Computed values

We ran rev-vdW-DF2//r2SCAN+rVV10 on the reaction Ga(CH3)3(g) → Ga(CH3)2* + CH3* (dissociative adsorption) at the two atoms of one dimer (bare Ge and bare Ge) on otherwise Cl-covered Ge(001)-2×1 (2.56 nm² cell) (remark: not checked against measurements) and found that its overall reaction energy, from the separated reactants to the product is -2.15 eV.
When NH₂(a) → NH(a) + H(a) on the Ir(100) facet is calculated with r2SCAN+rVV10//rev-vdW-DF2 (remark: not checked against measurements), the energy of reaction with all species adsorbed separately is 0.10 eV.
We ran RPBE//rev-vdW-DF2 on the reaction Hf(MeCp)2(CH3)* → Hf(MeCp)(CH3)* + (MeCp)* on Hf/N-terminated HfN(100) (remark: this method puts whole depositions too far uphill) and found that its energy of reaction with all species adsorbed separately is -0.94 eV.
When the surface reaction Al(CH₃)₂ClI* → Al(CH₃)₂I* + Cl* over η2-CuAl(001) (Al/Cu termination, b < c < a setting) is calculated with RPBE//rev-vdW-DF2 (remark: this method puts whole depositions too far uphill), the energy of reaction with all species adsorbed separately is -0.11 eV.
We ran optB88-vdW//rev-vdW-DF2 on SiHCl₃(a) → SiCl₃(a) + H(a) on the Cu(111) facet (remark: not checked against measurements) and found that its energy of reaction with all species adsorbed separately is -0.42 eV.
When the reaction Zr(N(CH3)2)2* → Zr(CH3NCH2)(N(CH3)2)* + H* on Al-terminated D023-ZrAl3(110) is calculated with rev-vdW-DF2 (remark: this method puts whole depositions too far uphill), the energy of reaction with all species adsorbed separately is 0.00 eV.
We ran r2SCAN+rVV10//rev-vdW-DF2 on the reaction CH2CCC* → CHCCC* + H* on Sc/Si-terminated ScSi(010) (axes c < a < b) (remark: not checked against measurements) and found that its energy of reaction with all species adsorbed separately is 0.42 eV.
When the reaction AlMe2(OiPr) → AlMe(OiPr)* + Me* (dissociative adsorption) on Rh(111) clean surface (slab model with a 0.99 nm² lateral cell) is calculated with r2SCAN+rVV10 (remark: not checked against measurements; r2SCAN+rVV10's magnetism here may be an artefact), the overall reaction energy, from the separated reactants to the product is -2.82 eV and the reaction energy at the most stable site found, from separated reactants to product is -2.87 eV.
When the reaction Si-C + H2S → Si-SH + H-C of one molecule with one Si-C bond in carbon-bridged OSG (SiCOH) with bridging CH₂:O = 1:3 (model Si₃₂C₁₆O₄₈H₃₂) (a single 1.87 Å bond, picked for its low TS energy, between the attacked Si (bound to 2 O, 2 C) and the leaving C (bound to 2 H, 2 Si, angles to the bond 109°, 110°, 111°)) is calculated with PBE0-D3(BJ) on r2SCAN+rVV10 geometries (remark: the same calculation in r2SCAN+rVV10 missed its lab check on reaction energies; the glass is a bond-switching model), the E(product) − E(empty glass) − E(free molecule) is 0.31 eV.
We ran RPBE//rev-vdW-DF2 on the reaction of adsorbed Zn(C₂H₅)₂ with adsorbed WOCl₄ to form adsorbed Zn(C₂H₅)₂Cl and WOCl₃ on W(110) (remark: this method puts whole depositions too far uphill; a bond is so stretched that an adsorbate may be little more than its pieces) and found that its energy of reaction with all species adsorbed separately is -0.17 eV.
When the reaction SiH3* → SiH2* + H* (decomposition of an adsorbed fragment; the group's H moves to a surface Si atom that is three or more bonds from its site, and its Si atom bonds to a surface Si atom that is two bonds from its site) at the two atoms of one dimer (Si-SiH3 and Si-H) on otherwise clean Si(001)-2x1 strained in plane by −1.5% (slab model with a 2.29 nm² lateral cell) is calculated with RPBE//r2SCAN+rVV10 (remark: not checked against measurements; a bare dimer is flat rather than buckled in some state), the net energy change on reaction, ΔE is -0.23 eV and the ΔE_rxn, product at the best site found is -0.70 eV.
When the reaction Si-H + NH3 → Si-NH2 + H2 of one molecule with one Si-H bond in amorphous Si₅₂N₅₆H₁₆ (a model of Si-rich SiN:H at 13 at.% H concentration) (at one 1.48 Å bond picked as typical, with the attacked Si bonded to H at 1.48, N at 1.75, N at 1.77 and Si at 2.41 Å, and the leaving H to 1 Si) is calculated with PBE0-D3(BJ) on r2SCAN+rVV10 geometries (remark: the same calculation in r2SCAN+rVV10 missed its lab check on reaction energies; the glass is a bond-switching model; other bonds change too), the final-state energy relative to the free reactant molecule and pristine glass (by-product in the gas phase, negative if exoergic) is -0.37 eV.
We ran optB88-vdW//rev-vdW-DF2 on the reaction [CH3][N]1[SiH2]2[N]([CH3])[C]12[CH3]* → [CH3][N]1[SiH]2[N]([CH3])[C]12[CH3]* + H* on Ni/Si-terminated NiSi(010) (axes b < a < c) (remark: not checked against measurements; a bond is so stretched that an adsorbate may be little more than its pieces; a pose with a barely broken bond is lower) and found that its energy of reaction with all species adsorbed separately is -0.47 eV.
When the etch step *YF + *O + HF(g) + HF(g) → *YF-F + *O-H + HF(g) (HF splitting its H-F bond over YF and O, with a second HF as the proton's relay) on fluorinated bixbyite Y2O3(111), with 3.1 bridging F per nm² (at a site with one Y that starts bonded to O at 2.21, O at 2.27, O at 2.30, O at 2.32, O at 2.34 and F at 2.40 Å, 1.94 nm² cell) is calculated with HSE06-D3(BJ)//r2SCAN+rVV10 (remark: not checked against measurements), the ΔE_rxn with reactants and products at infinite separation is -1.53 eV, the reaction energy ΔE at the most favourable site found (isolated reactants to isolated products) is -1.57 eV, the E(adsorbed products) − E(separated reactants) is -2.26 eV and the desorption energy of the gas-phase product is 0.73 eV.
When the reaction Si-O + NH3 → Si-NH2 + H-O of one molecule with one Si-O bond in amorphous phase of TiSi₂O₆ (one typical bond, r = 1.63 Å, θ(Si–O–Si) = 126°, nearest neighbors of attacked Si: 4 O, of leaving O: 2 Si) is calculated with r2SCAN+rVV10 (remark: this method missed its lab check on reaction energies; a learned potential made the glass; other bonds change too; the search is unsure in glasses with a metal; counted from a lower form of the glass), the E(product) − E(empty glass) − E(free molecule) is 0.66 eV.
We ran HSE06-D3(BJ)//r2SCAN+rVV10 on the reaction O-V(NMe2)3* → O-V(NMe2)(NMeCH2)* + HNMe2 (hydrogen transfer between ligands; following O-H* + V(NMe2)4 → O-V(NMe2)3* + HNMe2; the grafted V is bonded to one O of the surface) on α-cristobalite SiO₂(101) with 4.9 Q3 silanols (single Si-OH) per nm² (slab model with a 1.63 nm² lateral cell) (remark: not checked against measurements; the initial surface has a lower form; the reference surface isn't in its lowest form) and found that its reaction energy with products at infinite separation is 1.34 eV and its energy change of reaction up to the adsorbed products is 0.42 eV.
We ran rev-vdW-DF2 on cleavage of chlorine from surface-bound AlHCl, with AlH and Cl both staying adsorbed, on NiAl(100) terminated by aluminum (remark: this method puts whole depositions too far uphill) and found that its energy of reaction with all species adsorbed separately is -0.33 eV.
When Si₂H₆(ads) → SiH₃SiH₂(ads) + H(ads) on Si-terminated Mo₃Si(110), CO-precovered at 3.0 nm⁻² (slab area 1.35 × 10⁻¹⁴ cm² per cell) is calculated with optB88-vdW//rev-vdW-DF2 (remark: not checked against measurements; an adsorbate has partly split), the energy of reaction with all species adsorbed separately is -0.27 eV.
We ran ωB97M-V//r2SCAN+rVV10 on the reaction O-H* + SiH3(NiPr2) → O-SiH3* + HNiPr2 (first ligand exchange) on hydroxylated monoclinic HfO2(-111), with 2.3 terminal OH, 2.3 bridging OH and 2.3 H2O per nm² (1.31 nm² cell) (remark: not checked against measurements; the by-product is still bonded) and found that its reaction energy to the adsorbed product state, referenced to the separated reactants, before desorption is -1.22 eV and its product desorption energy is 1.01 eV.
We ran rev-vdW-DF2 on the reaction Ti(NH3)Cp2* → Ti(NH2)Cp2* + H* on N/Ti-terminated TiN(100) (remark: this method puts whole depositions too far uphill) and found that its energy of reaction with all species adsorbed separately is -0.70 eV.
When the ligand transfer F* + B(CH3)3 → CH3* + BF(CH3)2, which hands CH3 to a top Al atom (originally bonded to 3 O and 3 F) on fluorinated alpha-Al₂O₃(0001), 15.3 F/nm² (periodic surface cell, 1.37 nm² in area) is calculated with HSE06-D3(BJ)//r2SCAN+rVV10 (remark: not checked against measurements; a surface atom is also pulled from its site; the product has a lower form), the ΔE (separated reactants → separated products) is 2.59 eV and the E_des of the gaseous product is 0.59 eV.
When the surface reaction H₂O* → OH* + H* over Mo(321) in the presence of 1.8 adsorbed acac groups per nm² (1.67 nm² cell, acac: acetylacetonate) is calculated with rev-vdW-DF2 (remark: not checked against measurements; the layer has a lower arrangement that the search missed), the energy of reaction with all species adsorbed separately is -1.89 eV.
When the reaction CH3CCHCCH2* → CH2CCH* + CH3C* on Al/Cu-terminated θ-CuAl2(101) is calculated with optB88-vdW//rev-vdW-DF2 (remark: not checked against measurements), the energy of reaction with all species adsorbed separately is 0.72 eV.
When H* + BF* → B* + HF* on Pt(111) is calculated with optB88-vdW//rev-vdW-DF2 (remark: not checked against measurements), the energy of reaction with all species adsorbed separately is 2.21 eV.